Computed values

Crystal & Symmetry & Functional & Density of states within about 0.4 eV of the Fermi level [states/eV per atom] \\
\hline
hexagonal ReTe$_2$ & P6$_3$/mmc & r2SCAN+rVV10 & 0.677 \\